Computed values

At the DFT (r2SCAN) level, the potassium nickel cobalt selenide KNiCoSe2 (C222, orthorhombic) shows a maximum local moment m_max of 2.12 μB, a net magnetization of 0.00 T, an abs(P(E_F)) of 0.00 % and a FM stabilisation energy against the most favourable competing order of -19 meV per magnetic atom.